Computed values

[r2SCAN+rVV10] Ag2CdGeTe2Se2 (#42): DOS at the Fermi level (SOC included) = 0.00 per eV per atom
[DFT (r2SCAN)] CoTe (#194): DOS at the Fermi level (SOC included) = 0.30 per eV per atom